Simulation summary

AlGaNAs [#8], Cm order with 50% unlike pairs; PBE (remark: doubtful: it includes the strain energy of another functional's geometry); energy relative to the Pm order -0.638 meV/atom
GaAl3N4 [Cc]; r2SCAN; energy relative to the Pm order -0.433 meV/atom
Ta2SSe3 [Cm]; PBE+D3(BJ); energy relative to the Pm order -0.147 meV/atom
Bi3SbTe6 [R-3m]; r2SCAN+rVV10 (remark: doubtful: it includes the strain energy of another functional's geometry); energy relative to the Pm order -0.249 meV/atom